Within a mean-field microkinetic model on optB88-vdW//rev-vdW-DF2 (worse than guessing on published processes), thermal ALD of Al₃Ti on Al-terminated Al₃Ti(110) using Ti(CH₃CH(CH₃)O)4 followed by Al(CH₃)₃ and then H₂ (doses: 10 Pa for 2 s then 100 Pa for 10 s then 100 Pa for 10 s, with 5 s purges) (remark: this model missed its lab check; the model has no sink for the precursor's carbon, so any that stays limits growth; saturation is unsure, as dense layers rebuild the surface; no growth of Al3Ti, with solid TiC favoured; that may be false, as this functional puts deposition too far uphill) is found to have a net growth per cycle of aluminum at a deposition temperature of 200 °C of -0.0091 atoms/nm² and a net growth per cycle of titanium at a deposition temperature of 200 °C of 0.0070 atoms/nm². Within a mean-field microkinetic model on rev-vdW-DF2 (worse than guessing on published processes), thermal ALD of ZrAl3 on Al-terminated D023-ZrAl3(110) from ZrF4, then Al(N(CH3)2)3, then H2 (doses: 10 Pa for 2 s then 100 Pa for 10 s then 100 Pa for 10 s, with 5 s purges) (remark: this model missed its lab check; saturation is unsure, as dense layers rebuild the surface; no growth of ZrAl3, with solid ZrC favoured; that may be false, as this functional puts deposition too far uphill; growth may be false, as a reactant would probably just condense) is found to have a net growth per cycle of aluminum at a deposition temperature of 200 °C of 0.099 atoms/nm² and a net growth per cycle of zirconium at a deposition temperature of 200 °C of 0.034 atoms/nm².